First-principles data

amorphous SiO2 with 4.1 OH per nm², band of the Si-O stretch of OH bonded to Si (mixed with the motion of the slab's own bonds; the lower in wavenumber of 2 such; one mode per cell) at the reacting site after the step O-H* + SiMe3(NMe2) → O-SiMe2(NMe2)* + CH4, 1.5 nm² cell / PBEsol (remark: such values missed their lab check in r2SCAN+rVV10; one small patch, and a learned potential made the glass; the product may have lower forms) / ν̃_harm: 925 cm-1